First-principles data

We ran r2SCAN+rVV10//rev-vdW-DF2 on the reaction Ru(dmbd)(CO)3* → Ru(CO)3* + dmbd* on Ru(0001) precovered with 1.3 dmbd per nm² (1.59 nm² cell, dmbd: 2,3-dimethylbutadiene) (remark: the same calculation in rev-vdW-DF2 missed its lab check on clean surfaces' barriers; a ligand is bound by another atom than usual; a lower path may have been missed; only an estimate, as no saddle converged) and found that its forward activation barrier from the adsorbed reactant is 1.45 eV.
When the reaction Hhfac* → hfac* + H* on Ir(111) (Hhfac: hexafluoroacetylacetone (enol), hfac: hexafluoroacetylacetonate) is calculated with rev-vdW-DF2 (remark: this method missed its lab check), the forward activation barrier from the adsorbed reactant is 0.70 eV and the transition-state level on the energy profile, with the gas-phase reactant as zero is -1.02 eV.
When Mo(111): BH2OC(CH3)(CHC(CH3)(O))* -> BHOC(CH3)(CHC(CH3)(O))* + H* is calculated with rev-vdW-DF2 (remark: this method missed its lab check), the forward activation barrier from the adsorbed reactant is 0.03 eV and the transition-state level on the energy profile, with the gas-phase reactant as zero is -2.98 eV.
We ran optB88-vdW//rev-vdW-DF2 on Al(CH3)2Cl2* → Al(CH3)2Cl* + Cl* on the Al-terminated RuAl(100) surface (remark: the same calculation in rev-vdW-DF2 missed its lab check; the top lies below the separated reactants or products) and found that its forward activation barrier from the adsorbed reactant is -0.03 eV.
We ran r2SCAN+rVV10//rev-vdW-DF2 on the reaction AlH3I* → AlH3* + I* on Al-terminated Al3Ta(110) (remark: the same calculation in rev-vdW-DF2 missed its lab check) and found that its forward activation barrier from the adsorbed reactant is 0.16 eV.
When the bond scission of adsorbed CH3CH(CH3)OH that gives CH3C(CH3)OH* and H* on cobalt (0001) is calculated with RPBE//rev-vdW-DF2, the forward activation barrier from the adsorbed reactant is 1.40 eV and the transition-state level on the energy profile, with the gas-phase reactant as zero is 1.48 eV.
When the reaction CoCp(CO)2* → CoCp(CO)* + CO* on Si-terminated CoSi2(111) is calculated with optB88-vdW//rev-vdW-DF2 (remark: the same calculation in rev-vdW-DF2 missed its lab check), the forward activation barrier from the adsorbed reactant is 0.88 eV and the transition-state level on the energy profile, with the gas-phase reactant as zero is -0.44 eV.
We ran rev-vdW-DF2 on COH* → OH* + C* on Al/Ir-terminated IrAl(110) (remark: this method missed its lab check) and found that its forward activation barrier from the adsorbed reactant is 0.99 eV.
We ran rev-vdW-DF2 on CH2NC* → CH2* + CN* on W(110) (remark: this method missed its lab check) and found that its forward activation barrier from the adsorbed reactant is 0.57 eV.
We ran optB88-vdW//rev-vdW-DF2 on the reaction SiH2F* → SiH2* + F* on Si-terminated TaSi2(10-12) (remark: the same calculation in rev-vdW-DF2 missed its lab check; the surface itself rearranges) and found that its forward activation barrier from the adsorbed reactant is 0.27 eV.
When the reaction TiI* → Ti* + I* on Al-terminated Al3Ti(110) is calculated with r2SCAN+rVV10//rev-vdW-DF2 (remark: the same calculation in rev-vdW-DF2 missed its lab check), the forward activation barrier from the adsorbed reactant is 0.98 eV.
When the reaction TiCpCl* → Ti(Cp)* + Cl* on Si-terminated C49-TiSi2(021) (axes a < c < b) is calculated with rev-vdW-DF2 (remark: this method missed its lab check; the surface itself rearranges; the saddle has no imaginary mode on a rigid slab; the barrier may be far too high, as the path may not begin at the reactant's lowest pose), the forward activation barrier from the adsorbed reactant is 0.60 eV.
We ran rev-vdW-DF2 on the elementary step TiH(NH2)* → Ti(NH2)* + H* at the N/Ti-terminated (100) surface of TiN (remark: this method missed its lab check) and found that its forward activation barrier from the adsorbed reactant is 1.69 eV.
When the reaction SiH4* → SiH3* + H* on Ni/Si-terminated NiSi(111) precovered with 1.9 acac per nm² (1.54 nm² cell, acac: acetylacetonate) is calculated with optB88-vdW//rev-vdW-DF2 (remark: the same calculation in rev-vdW-DF2 missed its lab check on clean surfaces' barriers), the forward activation barrier from the adsorbed reactant is 0.30 eV, the reverse reaction barrier with respect to separately adsorbed products is 1.28 eV and the transition-state level on the energy profile, with the gas-phase reactant as zero is -0.09 eV.
When the reaction Al(N(CH3)2)2I* → Al(N(CH3)2)I* + N(CH3)2* on Al-terminated γ-TiAl(110) is calculated with RPBE//rev-vdW-DF2, the forward activation barrier from the adsorbed reactant is 0.74 eV and the transition-state level on the energy profile, with the gas-phase reactant as zero is -0.66 eV.
We ran r2SCAN+rVV10//rev-vdW-DF2 on the dissociation of adsorbed MoNF3 into adsorbed MoNF2 and F on Mo/N-terminated β-Mo2N(001) (remark: the same calculation in rev-vdW-DF2 missed its lab check) and found that its forward activation barrier from the adsorbed reactant is 0.87 eV.
We ran r2SCAN+rVV10//rev-vdW-DF2 on the transfer of one chlorine atom from adsorbed Al(CH3CH(CH2)CH3)Cl2 to the Al/Ni-terminated NiAl(110) surface leaving adsorbed Al(CH3CH(CH2)CH3)Cl (remark: the same calculation in rev-vdW-DF2 missed its lab check) and found that its forward activation barrier from the adsorbed reactant is 0.40 eV and its transition-state level on the energy profile, with the gas-phase reactant as zero is -1.51 eV.
We ran r2SCAN+rVV10//rev-vdW-DF2 on the reaction AlH(Me-amd)* → Al(Me-amd)* + H* on Al/Sc-terminated Al3Sc(111) (Me-amd: N,N'-dimethylacetamidinate) (remark: the same calculation in rev-vdW-DF2 missed its lab check) and found that its forward activation barrier from the adsorbed reactant is 0.62 eV.
We ran optB88-vdW//rev-vdW-DF2 on NbH2* → NbH* + H* on the Si-terminated NbSi2(10-12) surface (remark: the same calculation in rev-vdW-DF2 missed its lab check; the surface itself rearranges) and found that its forward activation barrier from the adsorbed reactant is 0.47 eV.
When the CHCHCHCHCHCHCHC* fragmentation step giving CHCHCHCH* + CHCHCHC* on a θ-CuAl2(001) slab terminated by Al is calculated with RPBE//rev-vdW-DF2, the forward activation barrier from the adsorbed reactant is 1.50 eV.
We ran optB88-vdW//rev-vdW-DF2 on the bond scission of adsorbed CH3CH2C(O)CHCHC that gives CH3CHC(O)CHCHC* and H* on rhodium (211) (remark: the same calculation in rev-vdW-DF2 missed its lab check) and found that its forward activation barrier from the adsorbed reactant is 0.59 eV.
We ran r2SCAN+rVV10//rev-vdW-DF2 on the decomposition of adsorbed cyclo[C(CH2CH3)(SiCl2)CHCHCHCH] to surface-bound ethylcyclopentadienyl and SiCl2 on the ruthenium/silicon-terminated (110) face of CsCl-structured RuSi (remark: the same calculation in rev-vdW-DF2 missed its lab check) and found that its forward activation barrier from the adsorbed reactant is 1.23 eV.
When the reaction CHNH2* → NH2* + CH* on Si-terminated TiSi(210) (axes b < c < a) is calculated with RPBE//rev-vdW-DF2, the forward activation barrier from the adsorbed reactant is 1.05 eV.
When the elementary step SiHCH2CHCH2* → CH2CHCH2* + SiH* on Si-terminated IrSi(011) (b < a < c setting) is calculated with optB88-vdW//rev-vdW-DF2 (remark: the same calculation in rev-vdW-DF2 missed its lab check), the forward activation barrier from the adsorbed reactant is 0.53 eV.
When the reaction MoHCp2* → MoCp2* + H* on Si-terminated tetragonal MoSi2(112) is calculated with rev-vdW-DF2 (remark: this method missed its lab check), the forward activation barrier from the adsorbed reactant is 0.35 eV.